Computed values

* clean Si0.5Ge0.5(100)-p(2×2) with buckled dimers, etch step (*Ge)2(*SiF)GeF → the surface without it + GeF2(g) (GeF2 leaving, with its neighbour's F; once the site has reacted with 1 F2), lateral cell size: 1.22 nm²: r2SCAN+rVV10 (remark: this method missed its lab check on desorption; for the first to leave a perfect terrace; one random arrangement of the alloy; other bonds change too) energy change on reaction to the separated products 4.68 eV, E_des of the gaseous product 1.16 eV
* Ga-Zn-O in the amorphous phase (Ga:Zn at. ratio 5:1), Ga atom (bonded to 4 O at 1.85 to 1.88 Å), defect-free, melt-quenched sample 6: r2SCAN (remark: such values missed their lab check; a learned potential made the glass) ⁷¹Ga quadrupolar coupling constant C_Q 13.6 MHz, electric field gradient asymmetry parameter 0.70
* the reaction N2H4* → NH2NH* + H* on Rh(111) precovered with 1.9 (MeCp) per nm², 1.57 nm² cell: harmonic transition-state theory on rev-vdW-DF2 (remark: this method missed its lab check on clean surfaces' barriers; any barrier to entering the layer is left out) log₁₀ of the reaction probability per gas-surface collision at 300 °C, without blocking by the layer -0.1
* Si, Au substitutional neighboring interstitial vanadium, charge -1, spin 3/2, about C3v symmetry, nucleus: V with 9 Si at 2.49 to 2.72 Å and 1 Au at 2.61 Å, part of the defect and with the most spin: HSE06 (remark: sensitive to the k-mesh) net unpaired spin inside the atomic Voronoi polyhedron 2.476 electrons, s-orbital spin population in the atom's PAW sphere 0.028 electrons, spin-up minus spin-down p occupation in the atom's PAW sphere 0.028 electrons, d-orbital spin population in the atom's PAW sphere 2.223 electrons